Calculated properties

| Crystal | Space group | Functional | Result |
|---|---|---|---|
| intermetallic Rh3In | I4/mmm | r²SCAN | Bader volume averaged over Rh sites 15.6 Å3; Bader volume averaged over In sites 13.5 Å3 |
| SrLaCoMnO6 | Cm | r2SCAN+U | Bader volume averaged over Sr sites 14.9 Å3; Bader volume averaged over La sites 17.2 Å3; Bader volume averaged over Co sites 7.2 Å3; Bader volume averaged over Mn sites 6.5 Å3; Bader volume averaged over O sites 11.5 Å3 |
| Ba2PrRuO6 | C2/m | r²SCAN | Bader volume averaged over Ba sites 23.4 Å3; Bader volume averaged over Pr sites 16.3 Å3; Bader volume averaged over Ru sites 9.7 Å3; Bader volume averaged over O sites 13.8 Å3 |
| CrVWO6 | P-31c | r2SCAN+U | Bader volume averaged over Cr sites 7.6 Å3; Bader volume averaged over V sites 8.1 Å3; Bader volume averaged over W sites 8.4 Å3; Bader volume averaged over O sites 11.7 Å3 |
| intermetallic Sc6Co5Cu | Immm | r²SCAN | Bader volume averaged over Sc sites 10.9 Å3; Bader volume averaged over Co sites 20.7 Å3; Bader volume averaged over Cu sites 21.2 Å3 |
| rubidium plutonium bromide Rb3Pu2Br8 | C2/m | r2SCAN+U | Bader volume averaged over Rb sites 29.2 Å3; Bader volume averaged over Pu sites 24.1 Å3; Bader volume averaged over Br sites 43.8 Å3 |
| intermetallic Mg8Pt2Au | C2/m | r²SCAN | Bader volume averaged over Mg sites 7.2 Å3; Bader volume averaged over Pt sites 50.3 Å3; Bader volume averaged over Au sites 49.7 Å3 |
| RbGeSbBr6 | P312 | r2SCAN+rVV10 | Bader volume averaged over Rb sites 29.6 Å3; Bader volume averaged over Ge sites 17.7 Å3; Bader volume averaged over Sb sites 20.6 Å3; Bader volume averaged over Br sites 41.6 Å3 |
| La2NiZn5 | Cmcm | r²SCAN | Bader volume averaged over La sites 22.9 Å3; Bader volume averaged over Ni sites 21.4 Å3; Bader volume averaged over Zn sites 18.2 Å3 |
| sodium cerium uranium selenide Na2CeUSe4 | P2/m | r2SCAN+rVV10 | Bader volume averaged over Na sites 9.7 Å3; Bader volume averaged over Ce sites 21.2 Å3; Bader volume averaged over U sites 22.6 Å3; Bader volume averaged over Se sites 38.3 Å3 |
| potassium zinc arsenide K2Zn5As4 | Cmcm | r²SCAN | Bader volume averaged over K sites 20.5 Å3; Bader volume averaged over Zn sites 15.4 Å3; Bader volume averaged over As sites 29.6 Å3 |
| Sr2CuNSe | P4/mmm | r²SCAN | Bader volume averaged over Sr sites 18.4 Å3; Bader volume averaged over Cu sites 18.0 Å3; Bader volume averaged over N sites 15.7 Å3; Bader volume averaged over Se sites 35.3 Å3 |
| intermetallic YPd4Ag | F-43m | r²SCAN | Bader volume averaged over Y sites 14.7 Å3; Bader volume averaged over Pd sites 17.7 Å3; Bader volume averaged over Ag sites 19.3 Å3 |
| magnesium rhodium germanide Mg5Rh6Ge | Immm | r²SCAN | Bader volume averaged over Mg sites 5.1 Å3; Bader volume averaged over Rh sites 22.4 Å3; Bader volume averaged over Ge sites 13.3 Å3 |
| intermetallic CaCo2Ga | Pmma | r²SCAN | Bader volume averaged over Ca sites 13.8 Å3; Bader volume averaged over Co sites 14.7 Å3; Bader volume averaged over Ga sites 24.9 Å3 |
| intermetallic Pt4In | I4/m | r²SCAN | Bader volume averaged over Pt sites 16.9 Å3; Bader volume averaged over In sites 12.9 Å3 |
| sodium manganese vanadium selenide Na2MnV2Se6 | C2/m | r²SCAN | Bader volume averaged over Na sites 9.7 Å3; Bader volume averaged over Mn sites 10.7 Å3; Bader volume averaged over V sites 10.6 Å3; Bader volume averaged over Se sites 32.1 Å3 |
| SrGaO(BO3) | Pbam | r²SCAN | Bader volume averaged over Sr sites 17.9 Å3; Bader volume averaged over Ga sites 9.0 Å3; Bader volume averaged over B sites 1.7 Å3; Bader volume averaged over O sites 18.1 Å3 |
| RhPt9Ga2 | P4/mmm | r²SCAN | Bader volume averaged over Rh sites 13.5 Å3; Bader volume averaged over Pt sites 16.2 Å3; Bader volume averaged over Ga sites 10.2 Å3 |
| MgRhPd6 | P4/mmm | r²SCAN | Bader volume averaged over Mg sites 5.3 Å3; Bader volume averaged over Rh sites 14.8 Å3; Bader volume averaged over Pd sites 16.6 Å3 |
| silver bismuth fluoride Ag3BiF6 | P2_1/c | r²SCAN | Bader volume averaged over Ag sites 19.2 Å3; Bader volume averaged over Bi sites 17.0 Å3; Bader volume averaged over F sites 14.1 Å3 |
| CBr3F | Pnma | r2SCAN+rVV10 | Bader volume averaged over C sites 6.4 Å3; Bader volume averaged over Br sites 35.2 Å3; Bader volume averaged over F sites 14.2 Å3 |
| intermetallic ZrMo2 | P6_3/mmc | r²SCAN | Bader volume averaged over Zr sites 14.9 Å3; Bader volume averaged over Mo sites 20.0 Å3 |
| Ra2BiCmO6 | C2/m | r²SCAN | Bader volume averaged over Ra sites 27.0 Å3; Bader volume averaged over Bi sites 12.5 Å3; mean atomic basin volume of curium from Bader analysis 16.2 Å3; Bader volume averaged over O sites 14.7 Å3 |
| cobalt platinum germanide CoPtGe2 | Pmc2_1 | r²SCAN | Bader volume averaged over Co sites 11.7 Å3; Bader volume averaged over Pt sites 18.9 Å3; Bader volume averaged over Ge sites 13.8 Å3 |
| PuAs | Pm-3m | r²SCAN | Bader volume averaged over Pu sites 21.1 Å3; Bader volume averaged over As sites 24.7 Å3 |
| rubidium platinum neptunium sulfide RbPtNp2S4 | Cmcm | r²SCAN | Bader volume averaged over Rb sites 25.6 Å3; Bader volume averaged over Pt sites 22.1 Å3; Bader volume averaged over Np sites 20.5 Å3; Bader volume averaged over S sites 27.0 Å3 |
| cesium rubidium cadmium fluoride CsRb2CdF5 | Immm | r²SCAN | Bader volume averaged over Cs sites 36.1 Å3; Bader volume averaged over Rb sites 25.8 Å3; Bader volume averaged over Cd sites 13.7 Å3; Bader volume averaged over F sites 16.5 Å3 |
| CoCrV4O12 | P1 | r2SCAN+U | Bader volume averaged over Co sites 9.4 Å3; Bader volume averaged over Cr sites 7.8 Å3; Bader volume averaged over V sites 7.6 Å3; Bader volume averaged over O sites 15.5 Å3 |
| Ca3Au2In | P4/mmm | r²SCAN | Bader volume averaged over Ca sites 14.3 Å3; Bader volume averaged over Au sites 34.1 Å3; Bader volume averaged over In sites 39.1 Å3 |
| Ta2CN | P4/mmm | r²SCAN | Bader volume averaged over Ta sites 10.8 Å3; Bader volume averaged over C sites 11.4 Å3; Bader volume averaged over N sites 10.4 Å3 |
| C6H6BNO4 | P2_1/c | r2SCAN+rVV10 | Bader volume averaged over C sites 10.9 Å3; Bader volume averaged over H sites 4.6 Å3; Bader volume averaged over B sites 1.9 Å3; Bader volume averaged over O sites 17.1 Å3; Bader volume averaged over N sites 7.3 Å3 |